Calculated properties

r2SCAN molecular dynamics gives one impact of a neutral 15 eV Ar atom on fluorine-terminated silicon (100) in the 2×1 reconstruction (one F at each end of every dimer) (along the surface normal, aimed 0.1 Å off the midpoint of the widest opening between the top atoms, line of flight 1.89 Å from Si 1.2 Å down and 0.15 Å from Si 2.5 Å down from the top, substrate at 0 K) (remark: one trajectory, not a mean) a final KE of the retained atoms (t = 537 fs) of 2.79 eV, a final ΔE_pot (t = 537 fs) of 8.19 eV and a dissipated energy E_diss from damping that mimics the surrounding solid (end of run, 537 fs) of 3.38 eV.

r2SCAN molecular dynamics gives one impact of a neutral 25 eV Ar atom on pristine Cu(111) (normal impact on a slab at 0 K, aimed 0.1 Å away from the topmost Cu, with a top Cu atom 0.10 Å off the incident axis and another Cu, 2.1 Å deep, 1.36 Å off it) (remark: one trajectory, not a mean) a final KE of the retained atoms (t = 538 fs) of 3.10 eV, a final ΔE_pot (t = 538 fs) of 5.75 eV and a dissipated energy E_diss from damping that mimics the surrounding solid (end of run, 538 fs) of 13.07 eV.